{"formula": "SiF2I + I channel of gas-phase SiF2I2 dissociation", "xc": "ωB97M-V//ωB97X-D3(BJ)", "remark": "not checked against measurements", "D_0 [eV]": 3.16}
{"formula": "SiHBr* → SiBr* + H* on the Si-terminated Mo3Si(110) surface", "xc": "RPBE//rev-vdW-DF2", "remark": "the top lies below the separated reactants or products", "activation energy (E_a) relative to the adsorbed reactant state [eV]": 0.18}
{"formula": "cyclo[CCH2CH2CHCHCH2CH2CH](ads) + O(ads) → cyclo[CCH2CH2CCHCH2CH2CH](ads) + OH(ads) on Ir(211)", "xc": "harmonic transition-state theory on rev-vdW-DF2", "remark": "this method missed its lab check on barriers", "log₁₀(k_1/s⁻¹), forward step, per site with θ = 1 for each adsorbed reactant, T = 200 °C": -3.4, "log₁₀(k_1/s⁻¹), forward step, per site with θ = 1 for each adsorbed reactant, T = 300 °C": -0.5, "log₁₀(k_1/s⁻¹), forward step, per site with θ = 1 for each adsorbed reactant, T = 400 °C": 1.6, "log10 of the reverse rate constant in s⁻¹ at 300 °C, per site at unit coverages": -1.1}
{"formula": "the gas-phase dissociative ionization e⁻ + InH2(hmds) → InH(hmds) + H⁺ + 2 e⁻", "case": "hmds: bis(trimethylsilyl)amido", "xc": "PBE0-D3(BJ)//ωB97X-D3(BJ)", "remark": "not checked against measurements", "thermodynamic energy threshold E_thr at 0 K [eV]": 16.47}
{"formula": "beta-Si3N4", "case": "native silicon interstitial, charge +1, spin 1/2, about S6 symmetry, nucleus: Si with 6 N at 2.51 to 2.53 Å and 6 Si at 2.84 to 2.85 Å, part of the defect and with the most spin", "xc": "HSE", "N↑ − N↓ in the atom's Voronoi cell [electrons]": 0.667, "l = 0 projected spin population in the atom's PAW sphere [electrons]": -0.008, "p-projected spin magnetization within the atom's PAW sphere [electrons]": 0.277, "integrated d spin density inside the atomic PAW sphere [electrons]": 0.003}
{"formula": "4H-SiC", "sg": "P6_3mc", "case": "oxygen interstitial next to a native carbon interstitial, 4H polytype, charge +1, spin 1/2, about Cs symmetry, nucleus: C with 2 C at 1.44 to 1.48 Å and 1 Si at 1.72 Å, part of the defect and with the most spin", "xc": "r2SCAN on HSE06 geometries", "N↑ − N↓ in the atom's Voronoi cell [electrons]": 0.523}
{"formula": "dissociative electron capture by gaseous InCl2Br to give InClBr⁻ and atomic chlorine", "xc": "r2SCAN-D4//ωB97X-D3(BJ)", "remark": "not checked against measurements", "thermodynamic energy threshold E_thr at 0 K [eV]": 0.39}
{"formula": "third transition state in the aqueous cleavage of the Si-Si bond of SiH2(OH)-SiF3 (a cluster model of silicon) by water", "case": "3 further explicit waters, in pure water, associative path; at this point: Si-Si breaks", "xc": "ωB97M-V/SMD//B3LYP-D4", "Wiberg bond order between the central Si and the leaving Si": 0.48, "IAO partial charge of the central Si [e]": 1.16, "IAO charge on the leaving Si [e]": 1.22}
{"formula": "zinc blende GaN with Zn on 8.33% of the cation sites and Hf on 8.33% of the cation sites", "case": "stress-free, one quasi-random Ga40Zn4Hf4N48 cell", "xc": "r²SCAN", "remark": "the same calculation in HSE06 missed its lab check", "calculated energy band gap (counting any defect levels) [eV]": 1.7}
{"formula": "pair of neutral S and Se atoms in vacuum", "case": "lowest-energy electronic solution found", "xc": "scalar-relativistic r2SCAN", "energy of the HOMO with the atoms 1.1 Å apart [eV]": -3.52, "energy of the HOMO with the atoms 1.2 Å apart [eV]": -3.70, "energy of the HOMO with the atoms 1.3 Å apart [eV]": -3.95, "energy of the HOMO with the atoms 1.4 Å apart [eV]": -4.24, "energy of the HOMO with the atoms 1.5 Å apart [eV]": -4.55, "energy of the HOMO with the atoms 1.6 Å apart [eV]": -4.87}
{"formula": "wet chemical oxidation of the In-As bond in InAs (cluster model In(OH)2(H2O)-AsH2) by aqueous H2O2", "case": "stepwise oxidation mechanism, 3 additional explicit waters, etchant concentration 1 mol/L", "xc": "ωB97M-V/C-PCM//B3LYP-D4", "remark": "this method missed its lab check; the change with temperature is unreliable; B3LYP-D4 and ωB97M-V disagree, so the saddle may be misplaced; probably too high, as this functional overestimates saddles with a long O-O bond; the metal has fewer neighbors than in many solids, so may react far more easily than its film; the metal may hold too few waters; ωB97M-V's barriers on metals are below measured ones", "log10 of the Eyring rate constant per bond (s⁻¹) at 80 °C and 1 M etchant": -7.3}
{"formula": "a single Ni adatom at an A step (with a square microfacet) of Co(0001)", "xc": "transition-state theory on RPBE", "remark": "the same calculation in r2SCAN+rVV10 missed its lab check on barriers", "edge-diffusion jump rate per path along the base of the step at 25 °C [s⁻¹]": 160000, "edge-diffusion jump rate per path along the base of the step at 100 °C [s⁻¹]": 5e+06, "edge-diffusion jump rate per path along the base of the step at 250 °C [s⁻¹]": 2.5e+08, "edge-diffusion jump rate per path along the base of the step at 400 °C [s⁻¹]": 2.2e+09}
{"formula": "SiHBr* → SiBr* + H* on the Si-terminated NbSi2(10-12) surface", "xc": "harmonic transition-state theory on r2SCAN+rVV10//rev-vdW-DF2", "remark": "the same calculation in rev-vdW-DF2 missed its lab check on barriers", "log10 of the forward rate constant in s⁻¹ at 200 °C": 13.0, "log10 of the forward rate constant in s⁻¹ at 300 °C": 13.1, "log10 of the forward rate constant in s⁻¹ at 400 °C": 13.1, "log10 of the reverse rate constant in s⁻¹ at 300 °C, per site at unit coverages": 8.6}
{"formula": "(2×2)-O_hcp/Ru(0001) at θ_O = 0.25", "case": "C atom (in CO; bonded to O, and to Ru of the surface) of reacted COS (split into CO (on Ru) and S (on Ru)), 0.99 nm⁻² coverage", "xc": "PBEsol ΔSCF on r2SCAN+rVV10 geometries", "remark": "its lab check passed, but had no case like this; other products may be lower", "C 1s core-electron binding energy (CEBE) from E_F on a scale anchored to one measured line [eV]": 285.65}
{"formula": "SiH2(NC4H8)⁺ formation from gas-phase SiH3(NC4H8) (e⁻ + SiH3(NC4H8) → SiH2(NC4H8)⁺ + H + 2e⁻)", "case": "ligand: pyrrolidino", "xc": "CCSD(T)//ωB97X-D3(BJ)", "remark": "not checked against measurements", "thermodynamic energy threshold E_thr at 0 K [eV]": 9.89}
{"formula": "gas-phase reaction SbH2(OEt) → SbH2(OH) + C2H4", "xc": "ωB97M-V//PBE0-D3(BJ)", "remark": "not checked against measurements", "ΔrH(298 K) [kJ mol⁻¹]": 62.3, "Gibbs energy change on reaction at 298 K and 1 bar [kJ mol⁻¹]": 16, "Gibbs energy change on reaction at 500 K and 1 bar [kJ mol⁻¹]": -17, "Gibbs energy change on reaction at 700 K and 1 bar [kJ mol⁻¹]": -49}